Simulation summary

[r2SCAN+SOC] YPt₃P [Pm, No. 6], point defect Yᵢ⁰, calculated in a cell of 30 atoms: average DOS within approximately ±0.4 eV of the Fermi level = 0.374 states/eV per atom
[GGA-PBEsol] Fe8Co4SiGe3 [P-43m]: average DOS within approximately ±0.4 eV of the Fermi level = 0.629 states/eV per atom, spin polarization ratio near the Fermi energy = 2.42 %, highest spin moment of any atom = 2.706 Bohr magnetons, mixing energy relative to Fe₂CoGe and Fe₂CoSi in the F4̄3m structure = 1.582 meV per atom